Within r2SCAN, the (110) surface of B2 CoAl (Pm-3m) is found to have a surface energy of 2.39 J/m2.
Within r2SCAN+U, CoAuO₂ (213̄0) (P6₃/mmc, #194) (spin-paired calculation) is found to have a surface energy of 1.61 J/m2.
Within r2SCAN, PdSn₂ (101) (I4/mcm, #140) is found to have a surface energy of 0.57 J/m2.
NaInS₂ (213̄4) (R3̄m, #166) was studied in r2SCAN, where its surface energy equals 0.49 J/m2.
Within r2SCAN, the (211) surface of Sr2ScO2(BO3) (Ima2) is found to have a surface energy of 1.16 J/m2.
Within r2SCAN, Ca₇Mn₁₆BeAs₁₆ (001) (Cm, #8) (remark: may be polar) is found to have a surface energy of 1.07 J/m2.
ordered W₀.₅Mo₀.₅Te₀.₅Se₁.₅ (010) (Cm, #8) was studied in r2SCAN, where its surface energy equals 1.17 J/m2.
copper selenophosphate (100) (Pmn2₁, #31) was studied in r2SCAN (remark: may be polar), where its surface energy equals 0.32 J/m2.